## BaZrPd2Sb2 (P-3m1)
MACE-MPA-0 (machine-learned potential) results
C44: 31.00 GPa
isotropic Poisson ratio (VRH): 0.301
polycrystalline longitudinal sound velocity: 3.501 km/s
S-wave velocity of the polycrystalline material: 1.867 km/s
θD^el: 211.9 K

## TiCo6Ge6 (P6/mmm), uniaxial strain ∥ [11-20]: -2%
GGA-PBEsol results
average volume per atom: 12.3 Å3/atom

## C10CdMn2O10 (P-1)
rVV10 results
remark: doubtful
effective mass of electrons: 3.82 m_0

## FePtPdCu (I-4m2)
EAM (force field) results
average volume per atom: 13.0 Å3/atom